DFT results

At the DFT-r2SCAN level, Ba3Cr2Se6 [R-3c] shows a formation energy of -1.66 eV/atom.